DFT results

1. alpha2-Ti₃Ga: r2SCAN average atomic basin volume of titanium from Bader analysis 14.0 Å³, average atomic basin volume of gallium from Bader analysis 22.5 Å³